Computed values

NaMg2InSe4 (space group I-42m) | DFT (PBEsol) | compression modulus 39 GPa
Ta4Nb2V (space group P21/m) | PET-OMat-S (machine-learned potential) | compression modulus 177 GPa
SnAg₂BeSe₄ (space group I-4) | DFT (PBEsol) | compression modulus 60 GPa
CdZn₂HgS₄ (space group Pm) | DFT (PBEsol) | compression modulus 67 GPa